First-principles data

Within vdW-DF3-opt2, CuLaO3(110) surface in Pbcm (7.6 Å thick film) is found to have an ionisation energy of 4.45 eV. Arsenic replacing carbon (AsC) in HgCN2 (mercury(II) cyanamide) in P21/c (sublattice concentration 1/8) was studied in HSE06, where its theoretical largest Eg near the Fermi energy equals 1.383 eV, its theoretical energy separation between the highest filled and lowest empty states equals 1.201 eV, its M_tot per cell equals 1 Bohr magnetons and its largest single-site spin moment (m_max) equals 0.365 Bohr magnetons. The (110) surface of TiTaIr2 in P4/mmm (10.2 Å film) was studied in HISS, where its theoretical bandgap equals 0.00 eV. Cl substituting for Se (next to 2 Sc and 4 Y) in YScSe2 in P4/mmm (1 in 16) was studied in SOGGA, where its electronic DOS in a window of about ±0.4 eV centered on the Fermi energy equals 0.594 states/eV per atom. Within r²SCAN, Al4AgPd3Y2 in P-4m2 is found to have a lattice parameter a of 4.188 Å and a c of 10.67 Å. Within MACE-MPA-0 (machine-learned potential), NiCa2 in Pnma is found to have an isotropic shear modulus μ (Hill approximation) of 14.93 GPa, an aggregate Young's modulus Y (VRH) of 37.83 GPa, a ν (Hill average) of 0.267, a longitudinal sound velocity vl (polycrystalline) of 4.223 km/s, a transverse wave speed cT in a polycrystalline solid of 2.381 km/s and a Debye temperature from elastic wave velocities of 256.1 K. Within r²SCAN, sulfur replacing arsenic (SAs) (next to 3 Ga and 1 In) in Ga3InAs3Sb in Pm (sublattice concentration 1/12) is found to have a theoretical energy separation between the highest filled and lowest empty states of 0.000 eV. RuMnCaSi2 in I-4m2 was studied in HISS, where its net magnetization equals 0.62 Bohr magnetons per atom. Within HSEsol+SOC, Cd2Pb2S3Te(010) surface in Cm (4.1 Å thick film) (remark: doubtful: it includes the strain energy of another functional's geometry) is found to have a surface energy per unit area of 0.17 J m⁻². A neutral As vacancy in InGaNAs in Pmm2 (32-atom cell, from the pure elements) was studied in HSE06 (remark: doubtful: it includes the strain energy of another functional's geometry), where its ΔEf equals -0.11 eV. NbWMo2Se8 in Cm was studied in optB88-vdW, where its electronic DOS in a window of about ±0.4 eV centered on the Fermi energy equals 0.340 states/eV per atom. Tl2MgCl4(100) surface in C2/m (11.6 Å thick film) was studied in PET-MAD-S 1.6 (machine-learned potential), where its surface energy per unit area equals 0.14 J m⁻².